{"compound": "Bi2Ga2Al2S9", "space_group": "Pbam", "method": "mBJ", "me* [m_e]": 0.41}
{"compound": "ordered W0.75Mo0.25S0.25Se1.75", "space_group": "P3m1", "system": "(0001) in-plane biaxial strain of +2%", "method": "GFN1-xTB (tight binding)", "me* [m_e]": 0.62}
{"compound": "TaNb2AsO10", "space_group": "Pm", "system": "-2% uniaxial strain along [010]", "method": "GGA-PBEsol", "remark": "doubtful: the gap is so narrow that the bands may be inverted", "me* [m_e]": 0.84}
{"compound": "ordered Ge0.25Si0.75", "space_group": "Cm", "system": "uniaxial ε_[100] = +1%, ε⊥ = 0", "method": "GFN1-xTB (tight binding)", "remark": "doubtful", "me* [m_e]": 0.38}
{"compound": "GeSi2O6", "space_group": "C222", "system": "(001) in-plane biaxial strain of +1.5%", "method": "GGA-PBEsol", "remark": "doubtful: the differences between the cells may be largely numerical noise or rounding", "me* [m_e]": 0.53}
{"compound": "ordered Ti0.5Zr0.5O2", "space_group": "R-3m", "system": "pressure: 3 GPa", "method": "GGA-PBE", "me* [m_e]": 0.98}
{"compound": "half-Heusler HfPtGe", "space_group": "F-43m", "method": "LDA+SOC", "me* [m_e]": 0.21}
{"compound": "MgZnO2", "space_group": "R3m", "system": "at 4 GPa", "method": "GGA-PBEsol", "me* [m_e]": 0.25}
{"compound": "tantalum pentoxide", "space_group": "Cmmm", "system": "biaxially strained by +2% in the (100) plane, cell otherwise fixed", "method": "GGA-PBEsol", "remark": "doubtful", "me* [m_e]": 0.43}
{"compound": "SnSSe", "space_group": "C2/m", "system": "+1% uniaxial strain along [010]", "method": "r²SCAN+rVV10", "me* [m_e]": 0.34}
{"compound": "Sn2ZrS6", "space_group": "P-3m1", "method": "LDA", "me* [m_e]": 0.59}
{"compound": "HfGeSi2O8", "space_group": "Imm2", "system": "pressure: 20 GPa", "method": "AM05", "me* [m_e]": 0.46}